crystal	case	theory	remark	adsorption energy, negative when adsorption is favourable [eV]
InI3 on hydroxylated α-cristobalite SiO2(101) with 4.9 Q3 silanols per nm²	coverage 0.61 per nm², intact	HSE06-D3//r2SCAN+rVV10	the same calculation in r2SCAN+rVV10 missed its lab check; counts from the monomer, though the vapour can be largely dimers	-1.35